Calculated properties

Formula	Case	Functional	Remark	Result
polar orthorhombic (Pca21) HfO2 with Sc on 12.5% of the cation sites and Mo on 6.25% of the cation sites	stress-free, one quasi-random Hf26Sc4Mo2O64 cell	r²SCAN+rVV10	not checked against measurements	cell length a 5.237 Å; cell length b 5.005 Å; c-axis lattice parameter 5.035 Å
bimolecular gas-phase exchange GaH(C₂H₅)₂ + SiH₄ → GaH₂(C₂H₅) + SiH₃CH₂CH₃	-	PBE0-D3(BJ)//ωB97X-D3(BJ)	not checked against measurements	ΔH‡ (298 K, singlet path, vs. separated reactants) 94.0 kJ/mol
three-step thermal ALD of NiAl with Ni(CO)₄, AlCl₃ and H₂ pulses, in that order, on Al-terminated NiAl(100)	doses: 10 Pa for 2 s then 100 Pa for 10 s then 100 Pa for 10 s, with 5 s purges	a mean-field microkinetic model on RPBE//rev-vdW-DF2 (worse than guessing on published processes)	this model missed its lab check; growth from the precursor alone may be false; the model has no sink for the precursor's carbon, so any that stays limits growth; saturation is unsure, as dense layers rebuild the surface; self-limited growth, off the film's composition, with solid C favoured; growth that counts as self-limited may still rise with the dose	net GPC (Al, 400 °C) 0.79 atoms/nm²; net GPC (Ni, 400 °C) 1.6 atoms/nm²
α-Al₂O₃	Cr_Al, charge +2, spin 1/2, about C1 symmetry, nucleus: Al with 6 O at 1.82 to 2.05 Å, 2.84 Å from the atom with the most spin	HSE06	the sign means little, as η is near 1	e²qQ/h of ²⁷Al 2.79 MHz; EFG asymmetry parameter η 0.98
amorphous In-Ga-Zn-O (In:Ga:Zn = 1:3:6)	O atom (bonded to 4 Zn at 1.94 to 2.00 Å), quenched sample no. 5, free of defects	r²SCAN with semicore states	such values missed their lab check; a learned potential made the glass	electric quadrupole coupling constant C_Q of the O-17 nucleus 1.60 MHz
ferroelectric o-phase (Pca21) HfO₂ (001) layer between two grounded W (110) contacts	8 cation planes thick, bcc W strained to fit the film, abrupt single-domain model, polarization counted from cubic fluorite, with 1 O removed for each outermost cation at its top interface, polarized away from the top interface, planes counted from the interface that the polarization points away from	r²SCAN+rVV10	not checked against measurements	electronic density of states D(EF) in cation layer 7 0.0084 per eV per cation; electronic density of states D(EF) in cation layer 8 0.22 per eV per cation
low-cristobalite SiO₂(101) with 4.9 single silanol groups per square nanometre	reaction O-H* + VO(OiPr)3 → O-V(OH)(OiPr)3* (addition across a double bond), slab model with a 1.63 nm² lateral cell	HSE06-D3(BJ)//r²SCAN+rVV10	not checked against measurements	ΔE_ads before reaction (negative if bound) -1.40 eV; ΔE_rxn from the separated reactants to the product -0.56 eV; ΔE_rxn from the separated reactants to the product, at the most favourable site found -0.92 eV
interstitial O near the a-Al₂O₃/a-InGaZnO₄ interface	located 5.0 Å inside the amorphous Al₂O₃ layer from interface 2, coordinated by 2 Al + 1 O at charge 0 and by 3 Al at charge -2, Fermi level set to the amorphous InGaZnO₄ VBM, chemical potential from the O₂ molecule	HSE06	one site in one model; its depth differs with its charge; not checked against measurements	E_form(q = -2) 5.04 eV